Simulation summary

- wurtzite OZn, Ru substituting for Zn, total magnetic moment 4 μB for q = +2 and 5 μB for q = +1, metastable configuration at q = +2: HSE mass-weighted displacement ΔQ between the charge states (+2/+1) 7.20 amu^½ Å, largest displacement of an atom between the charge states (+2/+1) 0.90 Å
- alpha-cristobalite SiO2 (101) surface carrying 4.9 × 10¹⁴ single silanols/cm², band of the torsion of OH bonded to Si (one mode per cell) at the reacting site after the step O-HfBr3* + H → O-HfBr2* + HBr (earlier: HfBr4 binds at O-H and loses Br as HBr), lateral cell size 1.6 nm²: GGA-PBEsol (remark: not checked against measurements; the product may have lower forms) infrared intensity (per cell, field normal to the surface) 2.0 km/mol
- polar orthorhombic (Pca21) Hf0.25Zr0.75O2 with Ga on 12.5% of the cation sites and compensating vacancies on 3.12% of the O sites, stress-free, one quasi-random Zr21Hf7Ga4O62 cell, single domain, axis 1 the long one and 3 along the polarization as counted from fluorite: GGA-PBEsol (remark: not checked against measurements; the polar phase is strongly distorted) piezoelectric constant e33 -1.46 C/m², piezoelectric constant e31 -0.92 C/m², piezoelectric constant e32 -1.92 C/m², piezoelectric constant e15 -0.07 C/m², piezoelectric constant e24 0.89 C/m²
- TiO(C2H4O2)2(H2O)3²⁺ (aq), distorted octahedral, singlet, ligand bound by 2 carboxyl O, protonated at carboxyl O ×2; ligand, in any protonation state: acetate: ωB97M-V/SMD//B3LYP-D4 with no outer waters intrinsic atomic orbital charge on Ti 1.43 e, mean intrinsic atomic orbital charge per acetate ligand 0.23 e, mean intrinsic atomic orbital charge per water ligand 0.21 e, intrinsic atomic orbital charge on the oxo ligand -0.54 e, intrinsic atomic orbital charge on the most positive H 0.459 e
- (111)-oriented germanium in which every top surface atom carries one H atom, etch step (*Ge)SiCl3 + H2O(g) → *GeH + SiCl3(OH)(g) (H2O breaking the last Si-Ge back bond), periodic slab with a lateral area of 1.25 nm²: r²SCAN+rVV10 Si-O distance at the transition state (a bond that the reaction forms) 1.76 Å, Ge-H distance at the transition state (a bond that the reaction forms) 2.07 Å, O-H distance at the transition state (a bond that the reaction breaks) 1.05 Å, Si-Ge distance at the transition state (a bond that the reaction breaks) 3.16 Å, lower bound on the transition state's imaginary frequency 297 cm-1
- amorphous oxide of In and Ga in the atomic ratio 3:1, O atom (bonded to 1 In and 2 Ga at 1.85 to 2.26 Å), defect-free, melt-quenched sample 7: HSE06 on r²SCAN geometries (remark: such values missed their lab check; a learned potential made the glass) quadrupole coupling C_Q of ¹⁷O 4.00 MHz
- the reaction SiH2I2* → SiH2I* + I* on Si-terminated TaSi2(10-12) precovered with 9.2 Cl per nm², 1.53 nm² cell: harmonic transition-state theory on r²SCAN+rVV10//rev-vdW-DF2 (remark: the same calculation in rev-vdW-DF2 missed its lab check on clean surfaces' barriers; the surface itself rearranges; the layer rearranges into a higher form than its reference, and a lower one may exist; the layer has a lower arrangement that the search missed; the barrier may be too high, as the path starts above the reactants' lowest state; counts from the reactant's rearranged layer; the top may be too high, as its layer is in a higher form than the reactant's; may include a further rebuilding of the surface; the layer is metastable; DFT didn't follow the whole path) log10 of the backward rate constant in s⁻¹ (300 °C, per site at unit coverages) 1.8
- quartz-type GeO2, complex of a Ge monovacancy and F substituting for O, charge -1, atom: O with 1 O at 1.48 Å and 1 Ge at 1.82 Å, part of the defect: r²SCAN Bader charge of O (ground state) -0.58 e, change in the Bader charge of O (from the perfect crystal) 0.68 e